Simulation summary

low-density amorphous InGaZnO4 (5.24 g/cm³), In atom (bonded to 7 O at 2.11 to 2.63 Å), defect-free quenched configuration #2; LAK on r2SCAN geometries (remark: such values missed their lab check, which had only other elements; a learned potential made the glass); ¹¹⁵In C_Q 179 MHz
amorphous indium gallium zinc oxide with an atomic ratio of In:Ga:Zn = 3:2:1, In atom (bonded to 6 O at 2.09 to 2.21 Å), defect-free quenched configuration #1; r2SCAN with semicore states (remark: such values missed their lab check, which had only other elements; a learned potential made the glass; the sign means little, as η is near 1); ¹¹⁵In C_Q 96 MHz